{"compound": "Si2N2O(110) (Cmc21) with a TlBr(100) (Pm-3m) overlayer, lattice match 2", "method": "r2SCAN+rVV10", "work of separation [J/m²]": 0.580, "shortest distance across [Å]": 2.26, "interface dipole [eV]": -1.25}
{"compound": "InSb(110) (F-43m) with a CaTe(100) (Fm-3m) overlayer", "method": "r2SCAN+rVV10", "work of separation [J/m²]": 0.431, "shortest distance across [Å]": 3.14, "interface dipole [eV]": -0.756}